First-principles data

[PET-MAD-S 1.6 (machine-learned potential)] magnesium aluminum oxide (Mg3Al2O6) (space group R3m), biaxially strained by +1.6% in the (0001) plane: strain energy per atom = 5.456 meV atom⁻¹, avg. in-plane stress (+ = tension) = 5.083 GPa
[DFT (LDA)] BST50 (BaSrTi2O6) (space group P4/mmm), biaxially strained by -0.75% in the (001) plane: strain energy per atom = 1.912 meV atom⁻¹, avg. in-plane stress (+ = tension) = -3.154 GPa
[DFT (LDA)] Ge2SSe, sheet, +4% uniaxial strain along a shortest lattice vector, other dimensions held: strain energy per atom = 10.60 meV atom⁻¹, uniaxial stress as force per unit width (positive for tension) = 2.112 N/m
[PET-OMAD-S (machine-learned potential)] C3Si2 (space group I-4m2), [110]–[001] shear strain: +1.8%: strain energy per atom = 2.180 meV atom⁻¹, τ = 4.131 GPa
[PET-OMat-S (machine-learned potential)] AsBr6Cs2Rb (space group Fm-3m), biaxially strained by +0.5% in the (001) plane: strain energy per atom = 0.215 meV atom⁻¹, avg. in-plane stress (+ = tension) = 0.160 GPa
[DFT (r2SCAN)] glaserite-type K3NaSe2O8 (space group P-3m1), -1.5% uniaxial strain along [1-100]: strain energy per atom = 0.633 meV atom⁻¹, uniaxial stress (tension positive) = -0.866 GPa
[PET-OMat-S (machine-learned potential)] magnesium vanadium nitride (Mg4VN4) (space group P-43m), biaxially strained by -2.4% in the (110) plane: strain energy per atom = 11.27 meV atom⁻¹, avg. in-plane stress (+ = tension) = -6.233 GPa
[SevenNet-0 (machine-learned potential)] scandium tantalate (ScTaO4) (space group Pc), biaxially strained by -2% in the (010) plane: strain energy per atom = 5.807 meV atom⁻¹, avg. in-plane stress (+ = tension) = -4.391 GPa
[PET-OMat-S (machine-learned potential)] iridium cobalt silicide (IrCoSi2) (space group P2_1), under uniaxial strain of -2% in the [100] direction: strain energy per atom = 2.904 meV atom⁻¹, uniaxial stress (tension positive) = -3.910 GPa
[DFT-PBE] Ge3SSeTe (space group Cm), [010]–[001] shear strain: +4.5%: strain energy per atom = 6.785 meV atom⁻¹, τ = 1.970 GPa
[PET-OMAD-S (machine-learned potential)] GeSe4Sn, 2D sheet, ε_biax = +2.4% in plane: strain energy per atom = 11.56 meV atom⁻¹, mean in-plane 2D stress (positive = tensile) = 1.819 N/m
[DFT-PBE] CuPt-ordered AlAs2Ga, +3.6% (0001) biaxial strain, out-of-plane dimension fixed: strain energy per atom = 27.87 meV atom⁻¹, avg. in-plane stress (+ = tension) = 4.891 GPa